Computed values

In2Te in P-3m1, No. 164; HSE06 hybrid DFT; theoretical band gap 0.00 eV